formula	system	theory	remark	K-point conduction-band minimum (CBM) measured from the upper-surface vacuum level [eV]	layer-projected weight of the conduction band minimum (CBM) on layer 1 from the bottom [%]	layer-projected weight of the conduction band minimum (CBM) on layer 2 from the bottom [%]	layer-projected weight of the conduction band minimum (CBM) on layer 3 from the bottom [%]	layer-projected weight of the conduction band minimum (CBM) on layer 4 from the bottom [%]	layer-projected weight of the conduction band minimum (CBM) on layer 5 from the bottom [%]
a 5-layer stack of WS2 in AbA BcB AbA BaB CbC stacking	sites lettered from the bottom, anions in capitals	HSE06 on r²SCAN+rVV10 geometries	not checked against measurements	-3.800	0.00	0.00	0.00	0.00	100
a 5-layer stack of MoS2 in AbA BaB AcA CbC BcB stacking	sites lettered from the bottom, anions in capitals	HSE06 on r²SCAN+rVV10 geometries	not checked against measurements	-4.322	0.00	100	0.00	0.00	0.00